DFT results

DFT (r2SCAN) gives GaN (P63mc) with Zr on 6.25% of the Ga sites (2.7×10²¹ cm⁻³) (periodic array of neutral dopants, at the undoped r2SCAN lattice, no spin-orbit coupling) (remark: not checked against measurements; dopant states pin the Fermi level, so the carrier count is an estimate) a mean energy of the third-lowest majority-spin Zr d level in the conduction band (above the valence band edge) of 4.66 eV, a bottom of the third-lowest majority-spin Zr d level in the conduction band (above the valence band edge) of 3.88 eV, a top of the third-lowest majority-spin Zr d level in the conduction band (above the valence band edge) of 5.54 eV, a filling of the third-lowest majority-spin Zr d level in the conduction band of 2 % and a share on Zr of the third-lowest majority-spin Zr d level in the conduction band of 48 %.